First-principles data

| Formula | Symmetry | System | Method | Remark | Result |
|---|---|---|---|---|---|
| tetragonal SrTiO3 | I4/mcm | vacancy of Ti, net spin 1 μB at charge -3 and 0 μB at charge -4 | DFT-HSE06 | one charge is never the lowest (negative U); depends on the cell's size; may include a distortion of the host itself; such values missed their lab check | effective phonon energy at charge -3, -3/-4 configuration coordinate 30 meV; relaxation energy in charge state -4, from the equilibrium geometry of charge state -3 1.77 eV; electron–phonon coupling strength (Huang–Rhys factor) in charge state -4, from the geometry of charge state -3 49; effective phonon energy at charge -4, -3/-4 configuration coordinate 32 meV; emission FWHM at 0 K for electron capture in charge state -3 0.65 eV |
| reaction SiH3Cl* → SiH2Cl* + H* on Si-terminated tetragonal MoSi2(112) precovered with 3.6 (Cp) per nm² | - | slab cell with a surface area of 1.65 nm² | harmonic transition-state theory on RPBE//rev-vdW-DF2 | the layer rearranges into a higher form than its reference, and a lower one may exist; the search may have missed a lower arrangement of the layer; the reactant is unbound in this method, so this means little | log10 kf(200 °C) in s⁻¹ -2.4; log10 kf(300 °C) in s⁻¹ 0.0; log10 kf(400 °C) in s⁻¹ 1.8 |
| cubic Cu (copper) | Fm-3m, cubic | random distribution of Ni on the Cu sublattice, 25.0 defects per 100 lattice sites, static lattice, directionally averaged | LDA + Kubo-Greenwood on PBEsol geometries | - | residual (zero-temperature) resistivity 14.3 uOhm cm; ρ_res/c (c = defect concentration) 0.57 μΩ cm per % of sites |
| β-Si3N4(10-10) with NH2 and NH coverages of 4.5 and 4.5 nm⁻² | - | band of the rock of CH3 bonded to Si (the highest in wavenumber of 3 such; 3 modes per cell) at the reacting site after the step N-H* + SiMe3(NMe2) → N-SiMe3* + HNMe2, 1.3 nm² per periodic cell | r²SCAN+rVV10 | not checked against measurements; the product may have lower forms | absolute IR intensity A per cell (E-field perpendicular to the surface) 50 km/mol |
| GaN (gallium mononitride) | - | Si_Ga-V_Ga pair, ground-state configuration in each charge state | DFT-HSE06 | the spin is unsure; not checked against measurements | lowest eigenvalue of the elastic dipole tensor in charge state 0 (positive for lattice expansion) -5.0 eV; second-largest principal component of the elastic dipole tensor for charge state 0 (positive if the defect expands the lattice) -4.2 eV; largest eigenvalue of the defect force-dipole tensor at charge 0 (positive when the defect expands the lattice) -0.1 eV |
| W(110) with its terrace covered by 0.9 I per nm² | - | etch step *W + *I → WI(g) (the W is an adatom, and takes I from the terrace), 1.13 nm² slab cell | r²SCAN+rVV10 | not checked against measurements; the open-shell product is less sure | ΔE_rxn including desorption of the products 7.65 eV; desorption energy of the volatile product 7.11 eV |
| CH2CHCHCH2 adsorbed on Ir(100) | - | - | r²SCAN+rVV10//rev-vdW-DF2 | the same calculation in rev-vdW-DF2 missed its lab check on binding energies | free energy of adsorption with harmonic vibrational contributions at 200 °C and 10 Pa -2.07 eV; free energy of adsorption with harmonic vibrational contributions at 300 °C and 10 Pa -1.78 eV; free energy of adsorption with harmonic vibrational contributions at 400 °C and 10 Pa -1.50 eV |
| amorphous multicomponent oxide with In, Ga and Zn cations in a mole ratio of 10:1:1 | - | O atom (bonded to 3 In; 3.09 Å from the defect) at an O vacancy holding one H (charge -1; as H on metal; the missing O was bonded to 3 In and 1 Zn; nearest metals In at 2.1 Å, In at 2.1 Å, Zn at 2.2 Å, In at 2.6 Å and Zn at 3.7 Å) | DFT-r2SCAN | such values missed their lab check; a learned potential made the glass; it may ionize in a larger cell; metals trap two of the electrons, and in HSE06 such forms are almost never as stable as charge +1 | oxygen-17 quadrupolar coupling C_Q 2.94 MHz; asymmetry parameter η of the electric field gradient tensor 0.25 |